Simulation summary

- Cu$_{2}$B$_{2}$SSe$_{3}$ [#5]: PBEsol bulk modulus 108 GPa
- InY4Zn2Al [R-3m]: PBEsol bulk modulus 67 GPa
- RbNiSbF$_{6}$ [#143]: CHGNet 0.3.0 (machine-learned potential) bulk modulus 17 GPa
- BaMgSnSe$_{4}$ [#125]: PBEsol bulk modulus 24 GPa